Calculations on As3Ga2In (space group Imm2, no. 44) with PET-OMat-S (machine-learned potential) yield an E_f of -0.3 eV per atom.
Calculations on Hg2PbSeTe3Zn (space group Pmm2, no. 25) with HSE yield a minimum optical phonon frequency ω_min at the Γ point (imaginary modes negative) of -32.26 cm⁻¹.
Calculations on GeLaNb (space group P4/nmm, no. 129) with r²SCAN yield a calculated bandgap energy of 0.0 eV.
With HSE, we obtain for Bi2S2Se (space group Immm, no. 71) a calculated smallest direct gap of 1.427 eV.
With PET-OMat-S (machine-learned potential), we obtain for Ag3Te4V (space group P-43m, no. 215) ((110)-plane biaxial strain: +2%, cell clamped out of plane) a strain energy of 4.151 meV per atom and an average in-plane normal stress (+ tensile, − compressive) of 0.855 GPa.
Calculations on Ni2PtSi4 (space group R-3m, no. 166) (pressurized to 3 GPa) with GGA-PBEsol (remark: without LO-TO splitting) yield a highest optical phonon frequency at Γ of 395 cm⁻¹.
Calculations on AsC2Ta3 (space group P6_3/mmc, no. 194) with PET-OMat-S (machine-learned potential) yield an E_f of -0.6 eV per atom.
Calculations on AlMnNiRu (space group F-43m, no. 216) with r2SCAN+rVV10 yield a volume of 13 Å³/atom.
With MACE-MPA-0 (machine-learned potential), we obtain for CaCd2Cs2S4 (space group C2/m, no. 12) a Hill shear modulus of 13.64 GPa, a Young's modulus (Voigt–Reuss–Hill average) of 34.39 GPa, a polycrystalline Poisson's ratio ν (Hill average) of 0.261, a longitudinal wave speed c_L in a polycrystal of 3.239 km/s, a speed of sound (shear waves, polycrystal) of 1.843 km/s and a Debye temperature (elastic) of 195.7 K.
With GGA-PBEsol, we obtain for GeNi2PdPtSi (space group P4mm, no. 99) a second-order elastic constant C33 of 358.1 GPa, a second-order elastic constant C44 of 62.82 GPa, a polycrystalline Poisson's ratio ν (Hill average) of 0.357, a longitudinal wave speed c_L in a polycrystal of 5.170 km/s, a speed of sound (shear waves, polycrystal) of 2.440 km/s and a Debye temperature (elastic) of 348.6 K.
Calculations on Ga5IrSc (space group P4/mmm, no. 123) with r²SCAN yield an E_f of -0.6 eV per atom.
Calculations on Na2Se4SnZr (space group P2/m, no. 10) with HSE yield a volume of 25 Å³/atom.